compound  symmetry  case  theory  remark  smallest-magnitude principal value of the ²⁹Si hyperfine tensor [MHz]  ²⁹Si hyperfine parameter A2 (principal values ordered by magnitude) [MHz]  largest-magnitude principal value of the ²⁹Si hyperfine tensor [MHz]
4H-CSi  P63mc, No. 186  Au in an interstitial position (Au_i), 4H polytype, charge +2, spin 1/2, about Cs symmetry, nucleus: Si with 4 C at 1.84 to 1.90 Å, 1 Au at 2.31 Å and 5 Si at 2.40 to 2.49 Å, part of the defect, 3.72 Å from the atom with the most spin  HSE  the isotropic part lacks core polarization  -12.4  -12.9  -17.4
diamond cubic Si  Fd-3m  Bi on Si's site next to a vacancy of Si, charge -1, spin 1, about C3v symmetry, nucleus: Si with 4 Si at 2.36 to 2.37 Å, 2.36 Å from the atom with the most spin, mean of 6 alike  HSE  the isotropic part lacks core polarization  -3.00  -3.60  -9.21